{"compound": "Hf3Ti3In2", "space_group": "C222", "method": "vdW-DF3-opt1", "enthalpy of mixing ΔH_mix from the I4/mmm end members Ti3In and Hf3In [meV/atom]": 21.83}